First-principles data

At the DFT-r2SCAN level, AgSc₁₅O₁₅(SeO₃)₇(SeO₄) in P1, triclinic shows a shear modulus of 43 GPa and a Young's modulus of 110 GPa.